First-principles data

PBE+D3(BJ) gives AuLiI₄ (space group P2₁/c, monoclinic) a minimum first-shell coordination distance d_min of Au of 2.665 angstrom and a distance from gold to the furthest atom in its first coordination sphere of 2.690 angstrom.
DFT-PBE gives AuCoFe₂ (space group P4/mmm, tetragonal) (-4.5% biaxial strain in the (110) plane, other dimensions held) a minimum first-shell coordination distance d_min of Au of 2.578 angstrom and a distance from gold to the furthest atom in its first coordination sphere of 3.014 angstrom.
DFT-PBEsol gives AuSbV2O7 (space group C2) a minimum first-shell coordination distance d_min of Au of 2.005 angstrom and a distance from gold to the furthest atom in its first coordination sphere of 2.005 angstrom.
DFT-PBEsol predicts that BiAuTe₂O₈ (space group P2, monoclinic) (remark: doubtful: the cell's symmetry or starting geometry may have kept it from a lower structure) has a minimum first-shell coordination distance d_min of Au of 2.061 angstrom and a distance from gold to the furthest atom in its first coordination sphere of 2.061 angstrom.
DFT-PBEsol predicts that Sn₂Au₃Cu₃ (space group P-6m2, hexagonal) (+1.6% biaxial strain in the (10-10) plane, other dimensions held) (remark: doubtful) has a minimum first-shell coordination distance d_min of Au of 2.737 angstrom.
DFT-PBEsol gives AuCuPd (space group P2/m) a minimum first-shell coordination distance d_min of Au of 2.678 angstrom and a distance from gold to the furthest atom in its first coordination sphere of 2.899 angstrom.
DFT-PBEsol gives BiInAu₄ (space group R3, rhombohedral) (-4.5% biaxial strain in the (0001) plane) (remark: doubtful) a minimum first-shell coordination distance d_min of Au of 2.746 angstrom and a distance from gold to the furthest atom in its first coordination sphere of 3.600 angstrom.
DFT-PBEsol gives Bi₃In₂Ag₂Au₃ (space group C2/m, monoclinic) a minimum first-shell coordination distance d_min of Au of 2.745 angstrom and a distance from gold to the furthest atom in its first coordination sphere of 3.200 angstrom.